Crystal & Case & Method & Remark & Result \\
\hline
amorphous ternary oxide containing gallium and zinc in a mole ratio of 1 to 5 & Zn atom (bonded to 3 O and 1 H; to 4 O without the defect; 1.92 Å from the defect) at an O vacancy holding one H (charge +1; as H on metal; the missing O was bonded to 1 Ga and 2 Zn; nearest metals Ga at 1.7 Å, Zn at 1.9 Å, Zn at 2.1 Å, Ga at 3.2 Å and Zn at 3.2 Å) & LAK on r²SCAN geometries & such values missed their lab check; a learned potential made the glass & quadrupole coupling C_Q of ⁶⁷Zn 34.4 MHz \\
amorphous ternary oxide containing indium and zinc in a mole ratio of 1 to 5 & Zn atom (neighbours O at 1.94, 1.96 and 1.97 Å; H at 1.63 Å; nearest metal Zn at 2.73 Å; 1.63 Å from the defect) at interstitial H (charge -1; as H on metal; nearest metals Zn at 1.6 Å, Zn at 1.6 Å, Zn at 2.6 Å, Zn at 2.7 Å and Zn at 2.9 Å) & HSE06 on r²SCAN geometries & such values missed their lab check; a learned potential made the glass; the structure isn't a minimum in HSE06; usually not the lowest form at this charge; includes a lasting rearrangement of the glass & quadrupole coupling C_Q of ⁶⁷Zn 20.5 MHz; field-gradient asymmetry η 0.72 \\
amorphous In-Ga-Zn oxide (In:Ga:Zn = 1:3:6) & Zn atom (bonded to 4 O; 2.59 Å from the defect) at interstitial H (charge +1; as a hydroxyl; nearest metals Zn at 2.5 Å, Zn at 2.5 Å, Zn at 2.6 Å, Ga at 3.1 Å and In at 3.6 Å) & r2SCAN meta-GGA & such values missed their lab check; a learned potential made the glass; includes a lasting rearrangement of the glass & quadrupole coupling C_Q of ⁶⁷Zn 15.1 MHz; field-gradient asymmetry η 0.47 \\
amorphous ternary oxide containing indium and zinc in a mole ratio of 1 to 2 & Zn atom (bonded to 4 O; 2.88 Å from the defect) at interstitial H (charge -1; as H on metal; nearest metals Zn at 1.6 Å, In at 1.8 Å, Zn at 2.4 Å, Zn at 2.9 Å and Zn at 3.1 Å) & HSE06 on r²SCAN geometries & such values missed their lab check; a learned potential made the glass; usually not the lowest form at this charge & quadrupole coupling C_Q of ⁶⁷Zn 25.8 MHz \\
amorphous ternary oxide containing gallium and zinc in a mole ratio of 1 to 2 & Zn atom (bonded to 5 O; to 4 O without the defect; 3.22 Å from the defect) at an O vacancy (charge 0; the missing O was bonded to 2 Ga and 1 Zn; nearest metals Zn at 1.5 Å, Ga at 1.9 Å, Ga at 2.4 Å, Ga at 2.9 Å and Zn at 3.2 Å) & r2SCAN meta-GGA & such values missed their lab check; a learned potential made the glass; includes a lasting rearrangement of the glass & quadrupole coupling C_Q of ⁶⁷Zn -8.7 MHz; field-gradient asymmetry η 0.48 \\